Calculated properties

1. Sr7Al6HfO18 [R-3]: r2SCAN ΔE vs. competing phases 57 meV atom⁻¹
2. V2Mo3H [I-4m2], (001) surface: PBEsol E_vac − EF 4.35 eV
3. Bi2SnS4 [R-3m]: HSE06+D3 magnetic moment per atom 0.00 μB/atom
4. CaTm12H4O11F12 [P3m1]: r2SCAN formation enthalpy -3.75 eV per atom
5. TiV2C3 [I4/mmm]: r2SCAN formation enthalpy -0.67 eV per atom
6. YAlN2 [I-42d]: r2SCAN magnetic moment per atom 0.00 μB/atom
7. PbAl9P9Te2S36 [P1]: r2SCAN+rVV10 atomic volume 25.2 Å³ per atom
8. Sr2RuC18H18Br6 [P-3]: r2SCAN+rVV10 atomic volume 12.1 Å³ per atom
9. MnVF4 [P2/m]: r2SCAN+U magnetic moment per atom 0.00 μB/atom
10. Rb2PdBi2 [Cmcm]: HSE06 computed band-gap energy 0.83 eV
11. HgBe5I12 [I222]: r2SCAN magnetic moment per atom 0.00 μB/atom
12. indium orthovanadate-V: HSE06 formation enthalpy -2.02 eV per atom
13. Li2NiHfO4 [P2/m]: r2SCAN+U elastic shear modulus 67 GPa, Young's modulus of elasticity 169 GPa
14. Sc2PtB3C3Bi [R3], (0001) surface: r2SCAN surface formation energy 1.46 J/m²
15. cryolite-type trisodium hexafluorochromate: HSE06 (remark: the magnetic order is undecided) largest local moment 2.42 μB, net magnetization 0.28 T, FM stabilisation energy against the most favourable competing order 0.0 meV per magnetic atom
16. selenious anhydride [Ama2]: r2SCAN+rVV10 computed Eg (direct) 4.18 eV
17. hexavanadium tridecaoxide [C2/m]: r2SCAN+U incompressibility 177 GPa
18. Ag3NbSe4 [P-43m], temperature: 900, bands: hse06, carriers: electrons, doping: 19: strained cells' levels (r2SCAN, without spin-orbit coupling) CBM deformation potential E_def 2.4 eV
19. Mg4VO5 [P-3m1], temperature: 300: Boltzmann equation in r2SCAN+U (remark: without scattering by spins) average lattice thermal conductivity at 300 K (r2SCAN+U) 24.8 W m⁻¹ K⁻¹
20. CaTiSiF2 [P3m1]: r2SCAN static relative permittivity 44.7
21. germanium(IV) oxide [P2/m], (001) surface plane: r2SCAN surface formation energy 0.93 J/m²
22. RhIrSe3 [R3c], wavelength: 980, thickness: 1500, diameter: 20, bias: 2, gap: HSE06, bands: hse06: HSE06, with r2SCAN's spin-orbit correction computed absorber energy bandgap (Eg) in the photodiode 0.49 eV
23. Ra2HgSn [Fm-3m]: r2SCAN elastic shear modulus 17 GPa, Young's modulus of elasticity 42 GPa
24. KMg4(PO4)3 [Pnnm]: r2SCAN incompressibility 85 GPa